| compound | space group | case | functional | remark | result |
|---|---|---|---|---|---|
| Li$_{2}$TlCl$_{3}$ | - | film with its surfaces parallel to the (010) planes, about 8 Å thick (on the ordered crystal's own axes) | GW (G0W0@r2SCAN) | - | calculated energy band gap 6.25 eV |
| Pd$_{7}$InSb$_{2}$As$_{2}$ | #12 | V$_{\mathrm{Pd}}^{0}$ (6-fold site), 48-atom cell, from the pure elements | PBEsol | - | energy of formation 1.47 eV |
| ordered In$_{0.5}$Ga$_{0.25}$Al$_{0.25}$As | #121 | In$_{\mathrm{i}}^{0}$, 40-atom cell, from the pure elements | PET-OMAD-S (machine-learned potential) | - | energy of formation 1.88 eV |
| Ti$_{2}$NbIn | #225 | (110) surface, 9.2 Å film | HSE06 | - | calculated energy band gap 0.00 eV |
| MgCd$_{3}$Zn$_{2}$Te$_{5}$Se | #8 | - | MACE-MPA-0 (machine-learned potential) | - | E$_{form}$ -0.56 eV per atom |
| Y$_{3}$Al$_{2}$ | #127 | V$_{\mathrm{Y}}^{0}$ (6-fold site), 30-atom cell | r2SCAN+D3(BJ)-ATM | - | density of states N(E) averaged over approximately E$_{F}$ ± 0.4 eV 1.018 states/eV per atom |
| Mg2Cd4SeTe5 | Pmm2 | neutral Te vacancy (site 3 of 5), 24-atom cell, from the pure elements | r2SCAN+rVV10 | - | energy of formation 2.68 eV |
| TiMoSn | #139 | - | r2SCAN | - | E$_{form}$ -0.17 eV per atom |
| BaSr$_{8}$Ca$_{4}$ | #87 | - | HSE06 | - | density of states N(E) averaged over approximately E$_{F}$ ± 0.4 eV 1.018 states/eV per atom |
| delafossite ScCuO$_{2}$ | #166 | Rh$_{\mathrm{Cu}}$, 1 in 13 | r2SCAN | - | substitutional energy 2.08 eV |
| Ba$_{2}$MgSeO$_{6}$ | #225 | - | LDA | doubtful | one-third of the trace of the high-frequency dielectric tensor 4.372; polarization-averaged long-wavelength refractive index 2.091 |
| Ca$_{2}$FeN$_{2}$ | #12 | P$_{\mathrm{N}}$ (next to 2 Fe), 1 in 12 | r2SCAN+rVV10 | not the ground state; doubtful: the run may have ended in a false, metastable or unconverged electronic or spin state | density of states N(E) averaged over approximately E$_{F}$ ± 0.4 eV 0.305 states/eV per atom; DOS spin polarization near E$_{F}$ -13.38 %; total spin moment m$_{s}$ of the cell 15.81 μB; maximum local spin moment 2.225 μB |
| Sr$_{2}$Cu$_{6}$As$_{5}$ | #139 | - | r2SCAN+rVV10+SOC | - | calculated energy band gap 0.00 eV |
| Ca$_{3}$Au$_{2}$AgIn$_{3}$ | #189 | (10$\bar{1}$0) surface, 13.7 Å film | r2SCAN | - | specific surface energy 0.92 J m-2 |
| Al$_{5}$AsTe$_{2}$Se$_{2}$ | #71 | - | PET-OMAD-S (machine-learned potential) | - | E$_{form}$ -0.33 eV per atom |
| W$_{2}$RuNi | #123 | - | LDA | - | density of states N(E) averaged over approximately E$_{F}$ ± 0.4 eV 0.622 states/eV per atom |
| ordered In$_{0.75}$Ga$_{0.25}$As$_{0.625}$Sb$_{0.375}$ | #8 | P$_{\mathrm{Sb}}$ (site 2 of 3), 1 in 6 | r2SCAN | - | cell parameter a 28.45 Å; lattice constant b 4.330 Å; c-axis length 7.517 Å; average nearest-neighbor distance at the 4-coordinate dopant site 2.512 Å; ΔV/V (per-atom volumes) -2.035 % |
| Ti$_{2}$TaMoS$_{8}$ | #44 | V$_{\mathrm{S}}^{0}$ (site 1 of 4), 24-atom cell | r2SCAN+D3(BJ)-ATM | - | density of states N(E) averaged over approximately E$_{F}$ ± 0.4 eV 0.445 states/eV per atom |
| In$_{4}$Al$_{2}$P$_{3}$As$_{3}$ | #156 | As$_{\mathrm{In}}^{0}$ (site 4 of 4), 48-atom cell | r2SCAN+rVV10 | - | calculated widest DOS gap near the Fermi level E$_{F}$ 0.444 eV; calculated E$_{gap}$ (HOMO-LUMO) 0.444 eV |
| Ti2NbGe6 | C222 | - | PET-OMAD-S (machine-learned potential) | - | B$_{0}$ 127 GPa |
| Ta$_{3}$WMo$_{2}$ | #123 | (101) surface, 12.1 Å film | r2SCAN | - | specific surface energy 3.39 J m-2 |
| TaWS$_{3}$Se | #1 | Nb$_{\mathrm{Ta}}$ (next to 6 S), 1 in 4 | LDA | - | density of states N(E) averaged over approximately E$_{F}$ ± 0.4 eV 0.480 states/eV per atom |
| TaWMo | #107 | - | r2SCAN | - | density of states N(E) averaged over approximately E$_{F}$ ± 0.2 eV 0.379 states/eV per atom; Fermi velocity averaged over the Fermi surface 7.996 10⁵ m/s |
| In4GaP4Sb | Imm2 | (010) surface, 8.4 Å film | HISS+SOC | - | conduction band minimum below the vacuum level 3.83 eV |